C incorporated on the N sublattice (next to 2 Hf and 4 Sc) in Hf₃Sc₅N₈ (space group R3̄m, No. 166) (substitution level 1/16) was studied in DFT-r2SCAN, where its energy of substitution equals 2.2 eV.

Within DFT-r2SCAN, MoScB₂ (space group Amm2, No. 38) is found to have a volume of 11 A^3/atom.

Sb incorporated on the Pb sublattice in Pb₂GeBr₆ (space group P3̄1m, No. 162) (substitution level 1/6) was studied in rVV10 (remark: doubtful: the cell's symmetry or starting geometry may have kept it from a lower structure), where its energy of substitution equals 2.2 eV.

Within DFT-HSE06, the (110) surface of Hf3ZrFe4 (space group P4/mmm) (4.4 Å film) is found to have a magnetic moment of 0.6 μB per atom.